{"compound": "ordered Cd1.5Zn1.5B2O6", "space_group": "R3, rhombohedral", "method": "DFT (r2SCAN)", "me* in the ab plane [m_e]": 0.40, "electron effective mass along c [m_e]": 0.43}
{"compound": "Cs2OsBrCl5", "space_group": "I4mm, tetragonal", "method": "r²SCAN+rVV10", "me* in the ab plane [m_e]": 3.7, "electron effective mass along c [m_e]": 9.8}
{"compound": "Li3Cr2TiSe6", "space_group": "C2/m, monoclinic", "method": "DFT (r2SCAN)", "electron effective mass m* parallel to the reciprocal axis a* [m_e]": 0.91, "electron effective mass along c [m_e]": 3.0, "electron effective mass along b [m_e]": 3.2}
{"compound": "CaCoHf2N4", "space_group": "Cmcm", "method": "DFT (r2SCAN)", "electron effective mass along a [m_e]": 0.52, "electron effective mass along b [m_e]": 1.8, "electron effective mass along c [m_e]": 4.7}